{"compound": "CaHfZn", "space_group": "P4/nmm, No. 129", "method": "r2SCAN meta-GGA", "Im ε_inter at ħω = 3 eV": 6.4, "Im ε_inter at ħω = 5 eV": 4.9}